Simulation summary

We ran PBEsol on AgAs₂Sc₃Se₂ (P4̄m2) and found that its C13 is 53.54 GPa, its C33 is 55.46 GPa, its C44 is 7.72 GPa, its Voigt-Reuss-Hill Poisson ratio ν_VRH is 0.446, its longitudinal sound speed in the polycrystalline material is 3.915 km s⁻¹ and its isotropic aggregate V_S is 1.221 km s⁻¹.

When GaAlS₃ (gallium aluminum sulfide) (R32) is calculated with PBEsol, the C13 is 56.66 GPa, the C33 is 171.5 GPa, the C44 is 35.88 GPa, the Voigt-Reuss-Hill Poisson ratio ν_VRH is 0.306, the longitudinal sound speed in the polycrystalline material is 6.568 km s⁻¹ and the isotropic aggregate V_S is 3.472 km s⁻¹.

We ran HSE06 on FeCo₂NiN (iron cobalt nickel nitride) (P4/mmm) and found that its C13 is 70.92 GPa, its C33 is 379.4 GPa, its C44 is 59.75 GPa, its maximum spin magnetic moment on a single atom is 3.216 Bohr magnetons, its Voigt-Reuss-Hill Poisson ratio ν_VRH is 0.308 and its longitudinal sound speed in the polycrystalline material is 6.152 km s⁻¹.

When K₂GaH₅ (potassium gallium hydride) (P4/mmm) is calculated with PBEsol+D3(BJ), the C13 is 13.82 GPa, the C33 is 79.34 GPa, the C44 is 21.10 GPa, the Voigt-Reuss-Hill Poisson ratio ν_VRH is 0.205, the longitudinal sound speed in the polycrystalline material is 4.621 km s⁻¹ and the isotropic aggregate V_S is 2.816 km s⁻¹.